Mo3Ni in Pm-3m was studied in DFT (PBE) (remark: without LO-TO splitting), where its highest phonon wavenumber at q = 0 (without LO–TO splitting) equals 255 cm-1.

CsCl-type TiRu was studied in DFT (r2SCAN) (remark: without LO-TO splitting), where its highest phonon wavenumber at q = 0 (without LO–TO splitting) equals 228 cm-1.